Calculated properties

At the HSE06 hybrid DFT level, FH2RbSr (P4/mmm) shows a calculated minimum direct energy gap of 3.73 eV and a calculated fundamental gap including spin–orbit effects of 3.71 eV.

At the HSE06 hybrid DFT level, C8H10Cd2N4O10S (P-1) shows a calculated minimum direct energy gap of 5.23 eV and a calculated fundamental gap including spin–orbit effects of 5.19 eV.

At the HSE06 hybrid DFT level, RbSr2NpO6 (P21/c) shows a calculated minimum direct energy gap of 3.22 eV, a calculated fundamental gap including spin–orbit effects of 2.80 eV and a calculated lowest direct energy gap with spin–orbit effects of 2.82 eV.

At the r2SCAN+U+rVV10 level, TiCl3 (titanium(III) chloride) (C2/m) shows a calculated minimum direct energy gap of 1.80 eV.

According to r2SCAN+rVV10, Br6KNaPu (P-31c) has a calculated minimum direct energy gap of 1.03 eV and a calculated fundamental gap including spin–orbit effects of 1.03 eV.

According to HSE06 hybrid DFT, C13H13BrO3 (Cc) has a calculated minimum direct energy gap of 4.98 eV and a calculated fundamental gap including spin–orbit effects of 4.98 eV.

According to GW (G₀W₀@r2SCAN), CdMgTe2 (Pmc2_1) has a calculated minimum direct energy gap of 2.89 eV, a spectral weight of the quasiparticle peak at the VBM of 0.78, a QP weight at the CBM of 0.80, a calculated fundamental gap including spin–orbit effects of 2.64 eV and a calculated lowest direct energy gap with spin–orbit effects of 2.64 eV.

According to HSE06 hybrid DFT, BrCa2O4P (Pbcm) has a calculated minimum direct energy gap of 5.91 eV and a calculated fundamental gap including spin–orbit effects of 5.89 eV.